Computed values

rock-salt strontium telluride (space group Fm-3m, No. 225) by r²SCAN and r²SCAN+rVV10 => electronic permittivity 5.37, ionic permittivity 4.80, refractive index 2.32, birefringence 0.000, reflectance below the gap 0.158, electronic polarisability 10.5 Å³ per formula unit [observed: refractive index 2.408 (at 589 nm)]
La3BiTe3 (space group R-3, No. 148), negative charge carriers (e⁻) by HSE06 with spin–orbit coupling => Seebeck coefficient at 300 K (doping 1e+18 per cm³) -437 μV/K, Seebeck coefficient at 300 K (doping 1e+19 per cm³) -246 μV/K, Seebeck coefficient at 300 K (doping 1e+20 per cm³) -93 μV/K, Seebeck coefficient at 300 K (doping 1e+21 per cm³) -34 μV/K
ytterbium disilicate (space group C2/m, No. 12), for T = 300 K by r2SCAN => cubic forces at classical thermal displacements percent of harmonic 13, four phonon percent of heat carrying phonons scattering 13, tunnelling percent of conductivity 3
W3MoSe8 (space group P-6m2, No. 187) by r2SCAN => Frohlich coupling (hole) 0.023, Frohlich coupling (electron) 0.018
BaInAsO (space group Pmc21, No. 26) by r²SCAN+rVV10 and r²SCAN => mean longitudinal polar phonon 33 meV
NaSr2PuO6 (space group P21/c) by r2SCAN => rms displacement along one axis at 0 K (Na) 0.061 Å, rms displacement along one axis at 0 K (Sr) 0.042 Å, rms displacement along one axis at 0 K (Pu) 0.026 Å, rms displacement along one axis at 0 K (O) 0.062 Å
AgGeSbO5 (space group C2/c, No. 15), for T = 600 K by r2SCAN => frequency below which heat is carried in 100 nm grains (50%) 92 cm-1, frequency below which heat is carried in 100 nm grains (90%) 408 cm-1
CuAu-I InAlAs2, negative charge carriers (e⁻) by r²SCAN with spin–orbit coupling => Seebeck coefficient at 300 K (doping 1e+18 per cm³) -201 μV/K, Seebeck coefficient at 300 K (doping 1e+19 per cm³) -67 μV/K, Seebeck coefficient at 300 K (doping 1e+20 per cm³) -47 μV/K